gas-phase reaction Mo(NtBu)2(NH2)2 → Mo(NtBu)2(NH2) + NH2 by PBE0-D3(BJ) => reactant Mo-N distance to the leaving group 1.961 Å, total bond order to the leaving ligand (Wiberg-Mayer analysis) 0.91, relaxed force constant of the bond that breaks 329 N/m, Q_Bader(L), L = leaving ligand, reactant geometry -0.49 e, vertical electronic dissociation energy (unrelaxed fragments) 381 kJ mol⁻¹
gas-phase reaction MoCl5(NHMe2) → MoCl5 + HNMe2 by PBE0-D3(BJ) => reactant Mo-N distance to the leaving group 2.352 Å, total bond order to the leaving ligand (Wiberg-Mayer analysis) 0.36, relaxed force constant of the bond that breaks 88 N/m, Q_Bader(L), L = leaving ligand, reactant geometry 0.17 e, vertical electronic dissociation energy (unrelaxed fragments) 172 kJ mol⁻¹
gas-phase reaction MoO2(NMe2)2 → MoO2(NMe2) + NMe2 by PBE0-D3(BJ) => reactant Mo-N distance to the leaving group 1.933 Å, total bond order to the leaving ligand (Wiberg-Mayer analysis) 0.91, relaxed force constant of the bond that breaks 378 N/m, Q_Bader(L), L = leaving ligand, reactant geometry -0.38 e, vertical electronic dissociation energy (unrelaxed fragments) 353 kJ mol⁻¹
the gas-phase reaction Mo(NEtMe)6 → Mo(NEtMe)5 + NEtMe by PBE0-D3(BJ) => reactant Mo-N distance to the leaving group 2.039 Å, total bond order to the leaving ligand (Wiberg-Mayer analysis) 0.84, relaxed force constant of the bond that breaks 232 N/m, Q_Bader(L), L = leaving ligand, reactant geometry -0.42 e, vertical electronic dissociation energy (unrelaxed fragments) 236 kJ mol⁻¹